Simulation summary

compound  space group  system  method  remark  formation energy relative to the most stable F site in the extreme Cu-rich limit, where a native defect has zero formation energy [eV]  formation energy relative to the most stable F site in the extreme Al-rich limit, where a native defect has zero formation energy [eV]  relative formation energy of F (most stable site = 0) at chemical potentials midway between the two limits [eV]
CuAl  C2/m  interstitial fluorine atom, β = 125° cell, defect forces one Cu out of its lattice position  RPBE  not checked against measurements; a lower pair with a displaced host atom isn't counted  0.12  0.52  0.32